Calculated properties

Ac4N2S3 (Pnnm) / r2SCAN+rVV10 / sulfur 3p occupation number per atom 4.5 / S 3p-band center vs. VBM (occupied states) -2.42 eV